Calculated properties

ZrTi2Hf2N5 [R3m]; AM05 (remark: doubtful: it includes the strain energy of another functional's geometry); E_form: -2.02 eV/atom
HfTiN2 [C2, monoclinic]; PBE (remark: doubtful: it includes the strain energy of another functional's geometry); E_form: -1.72 eV/atom
TaTi2Co6 [C222]; r²SCAN; E_form: -0.05 eV/atom
HfTaFe4 [P63mc, hexagonal]; PBE; E_form: -0.25 eV/atom
Pb4SnS5 [I4/mmm, tetragonal]; revTPSS; E_form: -0.54 eV/atom
CsBa2Br5 [I4/mcm, tetragonal]; PET-OMAD-S (machine-learned potential); E_form: -2.24 eV/atom
BaSnNb2O6 [P4/mmm]; MACE-MPA-0 (machine-learned potential); E_form: -2.45 eV/atom
HfZrSn2S8 [P3m1]; PET-OMAD-S+D3(BJ) (machine-learned potential); E_form: -1.15 eV/atom
Ba2ZrTiO6 [P4/mmm, tetragonal], initialized in the P4mm phase; PBEsol; E_form: -3.29 eV/atom
FeNi [Pm-3m]; PBEsol; E_form: 0.11 eV/atom
KLaTi2O6 [Amm2, orthorhombic]; PBEsol (remark: doubtful: it includes the strain energy of another functional's geometry); E_form: -3.16 eV/atom
Na2Hf2O5 [P4/mmm, tetragonal]; RPBE (remark: doubtful: it includes the strain energy of another functional's geometry); E_form: -2.57 eV/atom
PbSi2Ge3 [I-4m2]; PBEsol; E_form: 0.17 eV/atom
PbSnSSe [Pmm2, orthorhombic]; PET-OMAD-S (machine-learned potential) (remark: doubtful); E_form: -0.49 eV/atom
Fe13Co3 [P4/mmm, tetragonal]; PBE; E_form: -0.03 eV/atom
6H-SiC [P63mc, hexagonal], initialized in the P63mc phase; LDA; E_form: -0.27 eV/atom [experiment: formation enthalpy = -65.2 kJ/mol (6H, 298 K)]